## spinel zinc aluminum selenide(100)
r2SCAN results
γ_surf: 0.53 J m⁻²

## Mg2Ga2S5 in P-3m1, trigonal
HISS results
computed electronic band gap at the HISS level: 2.91 eV
computed difference between the lowest direct and fundamental band gaps (E_dir − E_g) in HISS: 0.00 eV

## Sc6GeSe5 in C2/m
r2SCAN results
clean-limit London penetration depth (r2SCAN, with any spin-orbit correction): 56 nm
r2SCAN superconducting coherence length in the clean limit, including any spin-orbit correction: 2889 nm
λ_ep⟨(ħω)²⟩ in r²SCAN, including any correction for spin–orbit coupling: 160 meV²
logarithmic average phonon frequency ω_log in r2SCAN, including any spin-orbit correction: 18.4 meV
J_d (clean limit): 1.11 MA/cm²

## SrCu4As2(10-11) in R-3m, rhombohedral
r2SCAN+rVV10 results
γ_surf: 1.02 J m⁻²

## BaIn2Sb4 in Pnma, orthorhombic
r2SCAN results
low-frequency dielectric constant: 34.3

## In2SiO5 in Pnnm, orthorhombic
HSE06 results
computed E_gap: 3.88 eV

## AgIn3Sb2Te2 in P-4m2
HSEsol results
computed E_gap: 0.44 eV

## ordered Sr0.8Ca0.2O in R-3m, rhombohedral, temperature: 300
Boltzmann equation in r2SCAN results
κ_l,avg at T = 300 K (r²SCAN): 7.3 W/m·K
r2SCAN BTE phonon thermal conductivity κ_ph in the direction of poorest heat conduction at 300 K: 6.80 W/m·K
highest-to-lowest directional ratio of lattice thermal conductivity κ_l at 300 K obtained by solving the BTE with r2SCAN force constants: 1.11
mean phonon Γ/ω at 300 K (r2SCAN BTE): 2.80 %
r2SCAN BTE coherent share of κ_lat at 300 K: 4.86 %

## Ag2ZnSnSeS3 in Cm, monoclinic
r2SCAN results
atomic volume: 23.7 Å^3/atom

## Ca4TeS3 in Pm-3m
r2SCAN results
LTC in the direction of easiest heat flow at 300 K from the phonon Boltzmann equation at the r2SCAN level: 5.61 W/m·K

## Zn2Ge3O8 in C2/m, monoclinic
HSE06 results
computed E_gap: 4.16 eV

## Cs2AgYBr6(111) in Fm-3m, cubic
r2SCAN results
γ_surf: 0.15 J m⁻²

## Ca2Ge3O8 in C2/m, monoclinic
r2SCAN+rVV10 results
lattice thermal conductivity along the a axis at 300 K from the Boltzmann transport equation with r2SCAN: 8.18 W/m·K
phonon thermal conductivity along b at 300 K from r²SCAN Boltzmann transport calculations: 6.87 W/m·K
κ_ph ∥ c (300 K, BTE, r2SCAN): 11.32 W/m·K
MFP below which phonons contribute 50% of κ_lat at 300 K (r²SCAN, BTE): 47.6 nm
direction-averaged phonon thermal conductivity of the isotopically pure crystal at 300 K from the Boltzmann transport equation with r2SCAN: 8.63 W/m·K
four-phonon scattering fraction for heat-carrying modes at 300 K from the Boltzmann transport equation with r2SCAN: 5.1 %

## HoBiO3 in R3c
r2SCAN results
K_0: 53 GPa

## Sr5Bi2O2 in C2/m, monoclinic, temperature: 300
r2SCAN results
LTC in the direction of easiest heat flow at 300 K from the phonon Boltzmann equation at the r2SCAN level: 1.24 W/m·K
direction-averaged phonon thermal conductivity of the isotopically pure crystal at 300 K from the Boltzmann transport equation with r2SCAN: 1.16 W/m·K
four-phonon scattering fraction for heat-carrying modes at 300 K from the Boltzmann transport equation with r2SCAN: 8.4 %
MFP below which phonons contribute 50% of κ_lat at 300 K (r²SCAN, BTE): 9.0 nm
lattice thermal conductivity along the a axis at 300 K from the Boltzmann transport equation with r2SCAN: 1.03 W/m·K
phonon thermal conductivity along b at 300 K from r²SCAN Boltzmann transport calculations: 1.20 W/m·K

## NaZn2InTe4 in I-42m
r2SCAN+rVV10 results
mass per unit volume: 4.99 g/cm3
decomposition energy (negative if stable): 59 meV per atom
crystal binding energy relative to isolated atoms: 2.72 eV per atom

## Ba8In8O19 in Cm, monoclinic
r2SCANh results
total magnetic moment per atom: 0.00 μB/atom

## NaNb2O4(AsO4) in P2_1/c, monoclinic
r2SCAN results
LTC in the direction of easiest heat flow at 300 K from the phonon Boltzmann equation at the r2SCAN level: 2.78 W/m·K

## tetragonal strontium nickel tungstate, start: r²SCAN
spin-polarised G0W0@r2SCAN (with r2SCAN+U's spin-orbit coupling added) results
spin–orbit-corrected G₀W₀(r²SCAN) bandgap: 3.70 eV
conduction band edge spin splitting (r2SCAN+G0W0 with SOC): 0.00 eV
r2SCAN+G0W0+SOC separation between the conduction band edge and the lowest unoccupied d state: 0.00 eV

## Bi4(P2Se6)3 in P2_1/c, monoclinic, wavelength: 630, thickness: 600, diameter: 10, bias: 0.5, gap: HSE06, bands: semilocal, electron mobility: 10
a photodiode's simulation (drift-diffusion from r2SCAN+rVV10 and HSE06, with an input set by hand) results
remark: with an input set by hand
photodiode 3 dB bandwidth: 1.40 GHz
QE at 630 nm: 76 %
bandwidth-efficiency product: 1.06 GHz
saturation photocurrent per unit area: 1165.9 A/cm²

## In2SnTe in I-42d, tetragonal
G0W0@HSE06 with spin-orbit coupling results
signed inversion gap at the G0W0 level (negative when bands are inverted): 0.17 eV
energy margin of the class assignment at the G0W0 level: 0.17 eV

## Na2Sr3P4 in P21/c
r2SCAN+rVV10 results
lattice thermal conductivity along the a axis at 300 K from the Boltzmann transport equation with r2SCAN: 2.38 W/m·K
phonon thermal conductivity along b at 300 K from r²SCAN Boltzmann transport calculations: 2.02 W/m·K
κ_ph ∥ c (300 K, BTE, r2SCAN): 2.24 W/m·K
MFP below which phonons contribute 50% of κ_lat at 300 K (r²SCAN, BTE): 46.0 nm
direction-averaged phonon thermal conductivity of the isotopically pure crystal at 300 K from the Boltzmann transport equation with r2SCAN: 2.20 W/m·K
four-phonon scattering fraction for heat-carrying modes at 300 K from the Boltzmann transport equation with r2SCAN: 6.2 %

## ScTi4S8 in R-3m, rhombohedral
a learned potential, at 300 K with vibrations, on a structure that the potential relaxed and DFT didn't results
mean atomic volume at T = 300 K from a machine-learned force field with lattice vibrations: 18.73 Å^3/atom

## CdIn2GeAs4 in I-4
r2SCAN+rVV10 results
mass per unit volume: 5.59 g/cm3
decomposition energy (negative if stable): 20 meV per atom
crystal binding energy relative to isolated atoms: 3.09 eV per atom
total DOS at the Fermi energy: 0.00 per eV per atom